crystal; space group; system; theory; result
Sr₃Ga₂P₄; C2/c, No. 15; temperature: 300, mass of: Sr, mass: 40.1; Boltzmann equation in r2SCAN, with Sr's mass set to 40.1; "relative coherence contribution to the lattice thermal conductivity at 300 K (BTE, r2SCAN, one element's mass changed) 8.77 %; Γ_4ph/Γ_total of heat-carrying phonons at 300 K (r2SCAN, BTE, mass of one element changed) 6.9 %; Λ_50 at 300 K (phonon BTE, r2SCAN, mass of one element changed) 40.9 nm; lattice thermal conductivity along the a axis at 300 K from the Boltzmann transport equation in r2SCAN with the atomic mass of one element changed 2.71 W/(m K); b-axis lattice thermal conductivity at 300 K (BTE, r2SCAN) with the atomic mass of one element changed 3.04 W/(m K); c-axis lattice thermal conductivity at 300 K from the Boltzmann transport equation in r2SCAN with the atomic mass of one element altered 2.69 W/(m K)"
Ba2V2O7; P-1; (100) surface; r²SCAN; surface formation energy 0.46 J m⁻²
half-Heusler TaRhSn; -; -; derived from AMSET without the carriers' screening of phonons (r2SCAN's bands fitted to HSE06's, with spin-orbit coupling), and from the phonons' Boltzmann equation (r2SCAN); peak p-type ZT at 600 K with the lattice thermal conductivity scaled from 300 K 0.36
Fe3PaO8; Cmmm; -; r2SCAN+U; compression modulus 158 GPa
Sr3BiN; Pm-3m; -; r²SCAN; "shear modulus μ 40 GPa; modulus of elasticity 94 GPa"
In₂(CN₂)₃; R-3c, No. 167; -; Boltzmann equation in r2SCAN; "relative coherence contribution to the lattice thermal conductivity at 300 K (BTE, r2SCAN) 9.45 %; κ_L,max/κ_L,min at 300 K (r2SCAN, BTE) 1.93; minimum over directions of the lattice thermal conductivity κ_l at 300 K from r2SCAN Boltzmann transport 3.41 W/(m K); mean relative phonon linewidth at 300 K (BTE, r2SCAN) 2.49 %; avg. lattice thermal conductivity (LTC) at 300 K with the r2SCAN meta-GGA 4.47 W/(m K)"
BaLaRh₄; F-43m, No. 216; -; r²SCAN; "shear modulus μ 38 GPa; modulus of elasticity 102 GPa"
HfIrZn; Pnma, No. 62; -; r²SCAN; atomic volume 16.8 A^3/atom